Computed values

We ran r2SCAN+rVV10 on the etch step *PtCl + *Cl → PtCl2(g) (the Pt is an adatom, and takes Cl from the terrace) on Pt(111) with 5.6 Cl per nm² on its terrace (1.07 nm² cell) (remark: not checked against measurements; its electronic state is in doubt) and found that its reaction energy to the adsorbed products, before desorption is -0.13 eV and its reaction energy to the most stable adsorbed product state found is -0.48 eV.

When the reaction CH3C(C)C(CH2)CH2* + O* → CH3C(C)C(CH)CH2* + OH* on Ru(10-15) is calculated with RPBE//rev-vdW-DF2 (remark: not checked against measurements), the reaction energy with each species adsorbed separately is 0.67 eV.

When the reaction N-H* + MoCl5 → N-MoCl4* + HCl at a full inhibitor layer of benzenethiol (bound by PhSH + NH2* → C6H5S* + NH3; 3.4 per nm²), less one molecule per cell, on a-Si3N4 with 4.3 NH2/nm² and 4.3 NH/nm² (A = 1.16 nm² per cell) is calculated with r2SCAN+rVV10 (remark: not checked against measurements; its edge-sharing tetrahedra may be unusually reactive; one patch of a glass that a learned potential made; the slab has a lower form), the overall energy change of reaction from isolated reactants to isolated products is -1.09 eV.

When the reaction Ru(EtCp)* + H2 → RuH* + EtCpH on a-Al2O3 (7.2 OH/nm²) after the reaction O-H* + Ru(EtCp)2 → O-Ru(EtCp)* + EtCpH (A = 1.11 nm² per cell) is calculated with rev-vdW-DF2//r2SCAN+rVV10 (remark: not checked against measurements; one patch of a glass that a learned potential made; the reference surface relaxed to a lower form; the slab has a lower form), the final-state energy with products adsorbed, relative to reactants at infinite separation is 0.28 eV, the overall energy change of reaction from isolated reactants to isolated products is 4.06 eV, the energy of the separated products relative to the separated reactants, with surface annealing is 3.49 eV and the E_des of the gaseous product is 3.78 eV.

When RhCl* dissociation to Rh* and Cl* on Rh(211) at a preadsorbed O coverage of 7.5 nm⁻² (in-plane cell area 1.07 nm²) is calculated with r2SCAN+rVV10//rev-vdW-DF2 (remark: this method puts whole depositions too far uphill; the layer rearranges into a higher form than its reference, and a lower one may exist; the slab's lower magnetic state isn't used), the reaction energy with each species adsorbed separately is 0.27 eV.

When the splitting of adsorbed SiH2N(C(CH3)(NCH3))(CH3) into surface-bound SiH2 and N,N'-dimethylacetamidinate fragments on the CoSi2(111) face terminated by silicon (Me-amd: N,N'-dimethylacetamidinate) is calculated with RPBE//rev-vdW-DF2 (remark: not checked against measurements), the reaction energy with each species adsorbed separately is 0.24 eV.

We ran r2SCAN+rVV10//rev-vdW-DF2 on the reaction MoO2(acac)2* + O* → MoO2(acac)* + CH3C(O)2CHC(CH3)O* on Mo(111) (acac: acetylacetonate) (remark: this method puts whole depositions too far uphill) and found that its reaction energy with each species adsorbed separately is -0.73 eV.

We ran optB88-vdW//rev-vdW-DF2 on SiHCH3(ads) → CH3(ads) + SiH(ads) on IrSi(011) with Si termination, axes b < a < c (remark: not checked against measurements) and found that its reaction energy with each species adsorbed separately is 0.08 eV.

We ran optB88-vdW//rev-vdW-DF2 on the reaction cyclo[CH(O)CHCHCHCHCH]* → C6H6* + O* on Ir(111) (remark: not checked against measurements) and found that its reaction energy with each species adsorbed separately is -0.48 eV.

We ran r2SCAN+rVV10//rev-vdW-DF2 on SiClF3* dissociation to SiClF2* + F* over the hexagonal MoSi2(10-11) surface with Si termination (remark: not checked against measurements) and found that its reaction energy with each species adsorbed separately is -0.30 eV.

We ran RPBE//rev-vdW-DF2 on the reaction CH2* → CH* + H* on Al/Co-terminated CoAl(110) (remark: not checked against measurements) and found that its reaction energy with each species adsorbed separately is -0.62 eV.

We ran r2SCAN+rVV10 on the reaction Hf(OiPr)4 → Hf(OiPr)3* + OiPr* (Hf(OiPr)4 = tetraisopropoxohafnium) on amorphous WO3 with 4.1 × 10¹⁴ OH/cm² (model of W native oxide) (A = 1.46 nm² per cell) (remark: not checked against measurements; one patch of a glass that a learned potential made) and found that its final-state energy with products adsorbed, relative to reactants at infinite separation is -1.63 eV.

When Ta(CH3O)2N* decomposition to Ta(CH3O)2* + N* on the N termination of ε-TaN(10-11) is calculated with optB88-vdW//rev-vdW-DF2 (remark: this method puts whole depositions too far uphill), the reaction energy with each species adsorbed separately is 1.11 eV.

When the reaction HfCl4 → HfCl4* (between the inhibitors) at a full inhibitor layer of (dimethylamino)trimethylsilane (bound by SiMe3(NMe2) → SiC3H9* + C2H6N*; 1.3 per nm²) on bare TiSi2 (C54) (001) (A = 1.57 nm² per cell) is calculated with rev-vdW-DF2//r2SCAN+rVV10 (remark: not checked against measurements; the inhibitors move aside, over an unknown barrier; the slab has a lower form), the final-state energy with products adsorbed, relative to reactants at infinite separation is -2.06 eV.

When the reaction Ti(CH3)2Cp2* + H* → Ti(CH3)Cp2* + CH4* on Al-terminated Al3Ti(110) is calculated with RPBE//rev-vdW-DF2 (remark: this method puts whole depositions too far uphill), the reaction energy with each species adsorbed separately is -0.67 eV.

When the etch step *NbOCl2 + *Cl → NbOCl3(g) (the Nb is an adatom, and takes Cl from the terrace) on Nb(110) with 4.9×10¹⁴ Cl/cm² on its terrace (surface area of 1.23 nm² per cell) is calculated with r2SCAN+rVV10 (remark: not checked against measurements; the initial surface has a lower form), the ΔE to the separated products is 5.09 eV and the reaction energy to the adsorbed products, before desorption is -0.10 eV.

We ran r2SCAN+rVV10 on the reaction [C5H7O2]* + Mo(PhEt)2 → [C5H7O2]Mo(PhEt)* + PhEt (Mo(PhEt)2 = bis(ethylbenzene)molybdenum) at a full inhibitor layer of acetylacetone (enol) (bound by Hacac → C5H7O2* + ½ H2; 2.7 per nm²) on bare W(110) (1.48 nm² cell) (remark: not checked against measurements) and found that its overall energy change of reaction from isolated reactants to isolated products is 1.67 eV.

When the reaction C2H4* → CH2CH* + H* on Si-terminated ZrSi2(021) (axes c < a < b) is calculated with optB88-vdW//rev-vdW-DF2 (remark: not checked against measurements), the reaction energy with each species adsorbed separately is -0.35 eV.

When the reaction O-H* + Hf(NMe2)4 → O-Hf(NMe2)3* + HNMe2 (Hf(NMe2)4 = tetrakis(dimethylamido)hafnium) on a-HfO2 with an OH site density of 6.7 sites/nm² (A = 1.19 nm² per cell) is calculated with HSE06-D3(BJ)//r2SCAN+rVV10 (remark: not checked against measurements; one patch of a glass that a learned potential made), the final-state energy with products adsorbed, relative to reactants at infinite separation is -3.16 eV, the overall energy change of reaction from isolated reactants to isolated products is -2.24 eV and the E_des of the gaseous product is 0.92 eV.

We ran r2SCAN+rVV10//rev-vdW-DF2 on Si2H6(ads) → SiH3SiH2(ads) + H(ads) on Si-terminated Mo3Si(110) (remark: not checked against measurements; an adsorbate has partly split) and found that its reaction energy with each species adsorbed separately is -0.48 eV.

When the reaction [C2H3O2]* + AlMe2(OiPr) → Me* + [C2H3O2]AlMe(OiPr) (AlMe2(OiPr) = isopropoxodimethylaluminium) at a full inhibitor layer of acetic acid (bound by AcOH + OH* → C2H3O2* + H2O; 3.4 per nm²) on a-SiO2 with an OH site density of 4.1 sites/nm² (A = 1.45 nm² per cell) is calculated with r2SCAN+rVV10 (remark: not checked against measurements; one patch of a glass that a learned potential made; the slab has a lower form), the final-state energy with products adsorbed, relative to reactants at infinite separation is -1.97 eV and the overall energy change of reaction from isolated reactants to isolated products is -1.09 eV.

We ran optB88-vdW//rev-vdW-DF2 on *CHCHCHCC → *CHCHCC + *CH on the Al-terminated (110) facet of Al3Ta (remark: not checked against measurements) and found that its reaction energy with each species adsorbed separately is 0.44 eV.

We ran r2SCAN+rVV10 on the reaction H* + H* → H2(g) (recombinative desorption) at two neighbouring atoms of a step's edge (Si-H and Si-H) on H-covered 4H-SiC(000-1) with bilayer steps (2.62 nm² cell) (remark: not checked against measurements) and found that its reaction energy to the adsorbed products, before desorption is 3.09 eV.

We ran r2SCAN+rVV10 on the reaction Hf(NMe2)4 → C8H23HfN4* + H* (by C-H scission, on the surface's metal atoms; Hf(NMe2)4 = tetrakis(dimethylamido)hafnium) at a full inhibitor layer of 3-hexyne (bound by hexyne → C6H9* + ½ H2; 2.8 per nm²) on bare TiN(100) (1.78 nm² cell) (remark: not checked against measurements; a product has no bond to the surface, and might desorb; its electronic state is in doubt) and found that its final-state energy with products adsorbed, relative to reactants at infinite separation is 0.95 eV.

We ran optB88-vdW//r2SCAN+rVV10 on the reaction Hf(NEtMe)4 → Hf(NEtMe)3* + NEtMe* (Hf(NEtMe)4 = tetrakis(ethylmethylamido)hafnium) at a full inhibitor layer of ethanol (bound by EtOH → C2H5O* + ½ H2; 4.7 per nm²) on clean Cu(111) (A = 1.48 nm² per cell) (remark: not checked against measurements; a product has no bond to the surface, and might desorb; includes a rearrangement of the surface; the inhibitors move aside, over an unknown barrier) and found that its final-state energy with products adsorbed, relative to reactants at infinite separation is -1.13 eV.

We ran rev-vdW-DF2 on the elementary step Mo(NH2)F* → Mo(NH2)* + F* on β-Mo2N(001) (Mo/N termination) (remark: this method puts whole depositions too far uphill) and found that its reaction energy with each species adsorbed separately is 0.79 eV.

We ran optB88-vdW//rev-vdW-DF2 on the reaction iPr-dad* → 2 CH3CH(CH3)NCH* on Al/Ni-terminated NiAl(110) (iPr-dad: 1,4-diisopropyl-1,4-diazabutadiene) (remark: not checked against measurements) and found that its reaction energy with each species adsorbed separately is 0.16 eV.

When the reaction SiH2* → SiH* + H* on Ru/Si-terminated CsCl-type RuSi(110) is calculated with r2SCAN+rVV10//rev-vdW-DF2 (remark: not checked against measurements), the reaction energy with each species adsorbed separately is 0.06 eV.

When the reaction Rh(acac)(CO)2* → Rh(CH3C(O)CHC(CH2)O)(CO)2* + H* on Si-terminated MnP-type RhSi(011) (axes b < a < c) (acac: acetylacetonate) is calculated with r2SCAN+rVV10//rev-vdW-DF2 (remark: this method puts whole depositions too far uphill), the reaction energy with each species adsorbed separately is -0.19 eV.

We ran optB88-vdW//rev-vdW-DF2 on the reaction Ni(tmeda)Cl2* → Ni(CH3N(CH3)CH2CHN(CH3)CH3)Cl2* + H* on Si-terminated NiSi2(111) (tmeda: tetramethylethylenediamine) (remark: this method puts whole depositions too far uphill) and found that its reaction energy with each species adsorbed separately is 0.71 eV.

We ran rev-vdW-DF2//r2SCAN+rVV10 on the etch step Cl2(g) → Cl (on 1 Ge) + Cl (on 1 Si) (Cl2 breaking its Cl-Cl bond) on bare Si0.5Ge0.5(100), with buckled dimers (p(2×2)) (simulation cell of 1.22 nm²) (remark: not checked against measurements; one random arrangement of the alloy) and found that its product energy minus the sum of the isolated reactant energies is -4.32 eV.

When the reaction GeH3* → GeH* + H2(g) (elimination from an adsorbed fragment; the group's H leaves with one of its own H atoms) at two bonded surface atoms (Ge-GeH3 and Ge-H) on H/Ge(110) surface, H-covered everywhere but the reaction site (A = 1.36 nm² per surface cell) is calculated with rev-vdW-DF2//r2SCAN+rVV10 (remark: not checked against measurements; the surface rearranged as it relaxed), the E_rxn to fully separated products is 1.20 eV, the reaction energy to the adsorbed products, before desorption is 1.17 eV and the desorption energy of the gas-phase product is 0.03 eV.